Crystal; Symmetry; System; Functional; Remark; Result
Ni₄Cu₃; R3; -; PBEsol+SOC; -; "density of states within about 0.2 eV of the Fermi level 1.129 states/eV per atom; largest spin moment on one atom 0.342 μB; largest orbital moment on one atom, in size 0.029 μB"
NiCuTe; F4̄3m; -; WC; -; "density of states within about 0.2 eV of the Fermi level 0.506 states/eV per atom; mean Fermi velocity 6.081 10⁵ m/s"
1T-platinum ditelluride; -; -0.5% uniaxial strain along [11-20]; r2SCAN-L; -; "density of states within about 0.2 eV of the Fermi level 0.393 states/eV per atom; mean Fermi velocity 4.732 10⁵ m/s; energy relative to the unstrained cell 0.181 meV/atom; uniaxial stress, positive in tension -0.469 GPa"
NiAu₄Ag; P4/mmm; -; AM05; -; density of states within about 0.2 eV of the Fermi level 0.481 states/eV per atom
Ag₂Ni₃Sn₂; R3̄m; -; DFT-PBEsol; -; "density of states within about 0.2 eV of the Fermi level 0.463 states/eV per atom; shear modulus (Hill average) 37.42 GPa; Young's modulus (Hill average) 102.5 GPa; elastic constant C11 217.0 GPa; elastic constant C12 137.9 GPa; elastic constant C13 75.62 GPa"
BaLa3Pd; Pm-3m; -; DFT-PBEsol; -; "density of states within about 0.2 eV of the Fermi level 2.341 states/eV per atom; shear modulus (Hill average) 6.31 GPa; Young's modulus (Hill average) 17.85 GPa; elastic constant C11 47.43 GPa; elastic constant C12 27.73 GPa; elastic constant C44 4.65 GPa"
Ge₅Si₂C; Cmm2; -; DFT-r2SCAN; -; density of states within about 0.2 eV of the Fermi level 0.053 states/eV per atom
TiAgAu; I4mm; -; DFT-PBEsol; -; "density of states within about 0.2 eV of the Fermi level 0.605 states/eV per atom; mean Fermi velocity 2.134 10⁵ m/s; spin polarisation near the Fermi level 29.05 %; elastic constant C11 162.1 GPa; elastic constant C12 176.7 GPa; elastic constant C13 112.8 GPa"
BaSrCu₂Ga₂; P3̄m1; -; DFT-HSE06; -; "density of states within about 0.2 eV of the Fermi level 0.776 states/eV per atom; shear modulus (Hill average) 9.16 GPa; Young's modulus (Hill average) 25.49 GPa; elastic constant C11 56.86 GPa; elastic constant C12 42.36 GPa; elastic constant C13 29.56 GPa"
Mg4La2AlInO2; I4/mmm; -; DFT-HSE06; -; "density of states within about 0.2 eV of the Fermi level 0.159 states/eV per atom; shear modulus (Hill average) 46.60 GPa; Young's modulus (Hill average) 114.0 GPa; elastic constant C11 149.8 GPa; elastic constant C12 6.97 GPa; elastic constant C13 32.68 GPa"
rhombohedral nickel carbide; -; -; DFT (LDA); -; density of states within about 0.2 eV of the Fermi level 0.648 states/eV per atom
CoNi₂Ga₃; P4/mmm; at 6 GPa; OFR2; -; density of states within about 0.2 eV of the Fermi level 0.498 states/eV per atom
Nb₅Zn; P6̄2m; -; optB86b-vdW; -; density of states within about 0.2 eV of the Fermi level 1.294 states/eV per atom
RuIr₃; Pmmm; -; DFT (LDA); -; "density of states within about 0.2 eV of the Fermi level 0.956 states/eV per atom; mean Fermi velocity 5.407 10⁵ m/s"
Au₂Al; P6̄2m; -; optB88-vdW; -; density of states within about 0.2 eV of the Fermi level 0.369 states/eV per atom
Y₆AlSn; P4/mmm; -; BEEF-vdW; -; density of states within about 0.2 eV of the Fermi level 1.301 states/eV per atom
LuHfGe₄; Pm; -; DFT-PBEsol; doubtful: it relaxed to a cell whose proportions differ from the given one's by over 8%; "density of states within about 0.2 eV of the Fermi level 0.277 states/eV per atom; shear modulus (Hill average) 72.16 GPa; Young's modulus (Hill average) 174.8 GPa; Poisson's ratio (Hill average) 0.212; longitudinal speed of sound in a polycrystal 4.494 km/s; transverse speed of sound in a polycrystal 2.718 km/s"
WC-type ZrSe; -; -; GFN1-xTB (tight binding); -; "density of states within about 0.2 eV of the Fermi level 2.110 states/eV per atom; mean Fermi velocity 0.561 10⁵ m/s"
CuAgPb₂N₂O₂; Pm; -; PBEsol+D3; -; density of states within about 0.2 eV of the Fermi level 0.205 states/eV per atom
LaOs₂Si₂; I4/mmm; -; WC; -; density of states within about 0.2 eV of the Fermi level 0.502 states/eV per atom
MoRu₂Ni; P4/mmm; -; WC; -; "density of states within about 0.2 eV of the Fermi level 0.694 states/eV per atom; mean Fermi velocity 4.459 10⁵ m/s"
Mo₂Ru₄AgAl; R3̄m; -; LAK; -; density of states within about 0.2 eV of the Fermi level 0.278 states/eV per atom
ZrTiSe₂Te₂; P3m1; -1% uniaxial strain along [11-20]; r2SCAN+D3(BJ); -; "density of states within about 0.2 eV of the Fermi level 0.282 states/eV per atom; energy relative to the unstrained cell 0.708 meV/atom; uniaxial stress, positive in tension -0.780 GPa"
ScAl₂Si; I4/mmm; -; HISS+SOC; -; "density of states within about 0.2 eV of the Fermi level 0.224 states/eV per atom; mean Fermi velocity 9.718 10⁵ m/s"